Computed values

CClN (R3m) by TASK (remark: doubtful) → electron band mass 2.08 m_e
C2H8N4O3 (P21/c) by r2SCAN+D3(BJ) (remark: doubtful) → electron band mass 3.33 m_e
perfluoropentacene (P21/c), under biaxial strain of -2% in the (010) plane by r2SCAN+D3(BJ) → electron band mass 2.23 m_e
SrMgO4 (C2), +1.5% biaxial strain parallel to (100), zero out-of-plane strain by WC → electron band mass 1.29 m_e
orthorhombic Sr2Si (Pnma) by r2SCAN → electron band mass 0.25 m_e
Y2SnTe4 (Cm), P = 1 GPa by PBEsol → electron band mass 0.28 m_e
Te2SeSO8 (Cm), uniaxially strained by +1% along [010], zero transverse strain by TASK → electron band mass 0.56 m_e
CaLaBiZrO6 (R3) by r2SCAN (remark: doubtful) → electron band mass 0.86 m_e
delta-gallium(II) selenide (P63mc), +3.6% shear deformation between [11-20] and [0001] by rev-vdW-DF2 → electron band mass 0.10 m_e; vs measured: unstrained GaSe (phase not stated): electron mass = 0.3 m_e (along c, direct-gap conduction band minimum)
selenium monosulfide (P1), +3% biaxial strain parallel to (001), zero out-of-plane strain by PBEsol+D3(BJ) → electron band mass 0.89 m_e
CdAl4Sb4Se (R3m), +2.4% uniaxial strain along [11-20], other dimensions held by PBEsol → electron band mass 0.09 m_e
Na2ZnSiTe4 (I-4) by r2SCAN → electron band mass 1.32 m_e
ordered Cd2Ge0.5Si0.5O4 (P2/m), under biaxial strain of +1.6% in the (010) plane by PBEsol → electron band mass 0.16 m_e
ordered In0.6Ga0.4As (C2), using the In3Ga2P5 cell parameters by PBEsol → electron band mass 0.03 m_e; vs measured: In0.6Ga0.4As (alloy, F-43m): electron mass = 0.038 m_e (300 K, n-type, n = 1e18 to 1e19 cm-3, infrared reflectivity)
C6H6S6 (P21/c) by rVV10 → electron band mass 1.43 m_e
Ca2AgCuS2F2 (P-4m2), using the Sr2AgCuS2F2 cell parameters by rSCAN → electron band mass 0.32 m_e
La2GeBr2 (P-3m1), +2.25% shear deformation between [1-100] and [11-20] by HSE06+D3 (remark: doubtful) → electron band mass 0.33 m_e
barium metaniobate (Pmma), under biaxial strain of +1.2% in the (001) plane by PBEsol → electron band mass 0.62 m_e
Cs2TiWN4 (I-4) by r2SCAN → electron band mass 0.42 m_e
Be4CdS5 (P3m1) by PBEsol → electron band mass 0.83 m_e
BaSrHfS4 (Cmmm) by HSE06 (remark: doubtful) → electron band mass 0.27 m_e
CsNaOsO4 (I-4), uniaxial strain ∥ [001]: +2% by PBEsol → electron band mass 3.68 m_e
delafossite copper indium oxide, +4.5% shear deformation between [1-100] and [11-20] by r2SCAN+D3(BJ)+SOC → electron band mass 0.51 m_e
Pb2MgSe3 (Immm), +3% biaxial strain parallel to (001), zero out-of-plane strain by HSE06 → electron band mass 0.21 m_e